DFT results

formula & space group & functional & remark & ΔEf [eV atom⁻¹] \\
\hline
Mg₂La₂CuAgP₄ & Cm & rSCAN & doubtful: it includes the strain energy of another functional's geometry & -1.05 \\